DFT results

According to PBEsol, Hg substituting for Cd (3-fold site) in NaCd4As3 [R-3m] (1 in 16) has a DOS within ~0.4 eV of EF of 0.087 states/eV per atom.
According to PBEsol, Ni incorporated on the Au sublattice in Sr-Au-Ag compound Sr₅Au₂Ag [Fmmm] (1 in 8) has a DOS within ~0.4 eV of EF of 0.636 states/eV per atom.
At the PBEsol level, a neutral Fe-site vacancy in Fe-Zn-Al compound Fe₂ZnAl [I4/mmm] (36-atom cell) shows a DOS within ~0.4 eV of EF of 0.727 states/eV per atom, a spin polarization ratio near the Fermi energy of -53.84 %, a total spin magnetic moment of the cell of 34.18 μB and a maximum site-projected spin moment of 2.222 μB.
At the HSE06 level, a neutral Cr-on-Ca antisite in Ca2Cr3O8 [C2/m] (26-atom cell) shows a DOS within ~0.4 eV of EF of 0.076 states/eV per atom, a spin polarization ratio near the Fermi energy of 100 %, a total spin magnetic moment of the cell of 16 μB and a maximum site-projected spin moment of 2.579 μB.